First-principles data

Calculations on gaseous W(CO)2 (name: dicarbonyltungsten) with B2GP-PLYP-D3(BJ)//ωB97X-D3(BJ) (remark: not checked against measurements; a ground state's spin is unsure) yield an adiabatic ionisation potential (AIP) of 7.48 eV.

With LC-ωPBE-D3(BJ)/SMD//B3LYP-D4, we obtain for H3PO4-facilitated water attack on cluster-modeled SiCN (Si(NH2)3-N(CH3)SiH3) with Si-N bond rupture in an aqueous medium (3 added explicit waters, c(etchant) = 1 mol/L, along the associative path) (remark: this method missed its lab check; the change with temperature is unreliable; probably overstates the barrier, as another protonated group would leave first; rough, as its top isn't a saddle; B3LYP-D4 and ωB97M-V disagree, so the saddle may be misplaced; ωB97M-V's Si-N barriers are far below those from measured etch rates) a log10(k_Eyring/s⁻¹) per bond at 80 °C with 1 mol/L etchant of 0.2 and a log10(k_Eyring/s⁻¹) per bond at 160 °C with 1 mol/L etchant of 2.5.

With r2SCAN+rVV10, we obtain for a free-standing (211) slab of antipolar orthorhombic (Pbca) ZrO2 with 5 cation layers (indices based on a 10.1 × 5.3 × 5.1 Å unit cell, +1.5% in-plane biaxial strain, no adsorbates) (remark: this method missed its lab check) a (d_1,2 − d_bulk)/d_bulk for cation planes numbered from the surface (mean over both sides of the slab) of 0.3 % and a (d_2,3 − d_bulk)/d_bulk for cation planes numbered from the surface (mean over both sides of the slab) of 0.2 %.

Calculations on an F atom (in C2HF3O2; bonded to C; one of 3 alike) of reacted CF3COOH (inserted into a surface Si-Si bond) on dimerized Si(100) (2×1) fully covered by OH/H pairs, one per dimer, with the OH groups in line along one side of the row (coverage = 0.85/nm2) with HSE06 ΔSCF on r2SCAN+rVV10 geometries (remark: other products may be lower) yield an E_B(F 1s) (adsorbate-free surface E_vac = 0, calibrated to one experimental line) of 692.60 eV.

Calculations on substitutional tin on the aluminum site (Sn_Al) in α-Al2O3 in R-3c (charge -1, atom: Al with 6 O at 1.90 to 1.93 Å, 3.0 Å from the defect) with DFT-r2SCAN yield a ground-state Bader charge of Al of 2.51 e and an Al Bader charge variation ΔQ with respect to the perfect lattice of 0.00 e.

With r2SCAN+rVV10, we obtain for Ti-alloyed polar Pca2₁ ZrO2 with Ti on 25% of cation sites (relaxed lattice parameters and positions (zero stress), one Zr24Ti8O64 SQS, no configurational averaging) an average effective coordination number of Ti of 5.3, an average bond length l_av of Ti of 1.964 Å, an average effective coordination number of Zr of 6.3, an average bond length l_av of Zr of 2.123 Å, an average effective coordination number of O of 3.0 and an average bond length l_av of O of 2.076 Å.

Calculations on a Ga atom (bonded to 4 O at 1.78 to 1.90 Å) in InGaZnO4 (amorphous) (defect-free, melt-quenched sample 8) with r2SCAN with semicore states (remark: such values missed their lab check; a learned potential made the glass) yield a ⁷¹Ga NMR quadrupolar coupling parameter C_Q of 24.7 MHz.

Calculations on the gas-phase dissociative electron attachment e⁻ + GaMe2(Me-amd) → GaMe(Me-amd) + CH3⁻ (Me-amd: N,N'-dimethylacetamidinato) with PBE0-D3(BJ)//ωB97X-D3(BJ) (remark: not checked against measurements) yield a thermochemical threshold E_th(0 K) of 3.28 eV.

Calculations on SF6 adsorbed on bare AlN(10-10) (coverage 1.08 per nm², intact) with rev-vdW-DF2//r2SCAN+rVV10 (remark: not checked against measurements; at best metastable, as a reacted form is lower in r2SCAN+rVV10) yield an E_ads (negative for stable adsorption) of -0.29 eV.

Calculations on substitutional sulfur (S_C) in diamond (C) (q = +1, S = 1/2, no scattering by free electrons or holes) with r2SCAN + T-matrix and Boltzmann transport (remark: this method missed its lab check on dopants that give free carriers; leaves out scattering by the defect's spin or reorientation) yield a κ_ph (T = 300 K, n_def = 1 × 10¹⁷ cm⁻³) of 2320 W/m-K, a phononic thermal conductivity at room temperature with 1 × 10¹⁸ defects per cubic centimeter of 2150 W/m-K, a phonon contribution to the thermal conductivity at room temperature with 1 × 10¹⁹ defects per cm³ of 1460 W/m-K and a lattice thermal conductivity at room temperature for a defect concentration of 1 × 10²⁰ cm⁻³ of 592 W/m-K.

With rev-vdW-DF2, we obtain for the bond-breaking step that turns adsorbed CH2CH into adsorbed C2H2 plus hydrogen adatom on Al/Sc-terminated Al3Sc(111) (remark: not checked against measurements) a ΔE of reaction with adsorbates at infinite separation of -0.28 eV.

Calculations on the reaction HBr(g) → Br(surface) + 1/2 H2(g) on Br/TiN(100) with 11.2 Br atoms nm⁻² adsorbed on the originally clean surface (simulation cell with a 0.71 nm² cross-section parallel to the surface) with RPBE//r2SCAN+rVV10 (remark: not checked against measurements; a rebuilt layer, which a real surface needn't reach) yield an avg. reaction energy, zero to current coverage of -0.57 eV.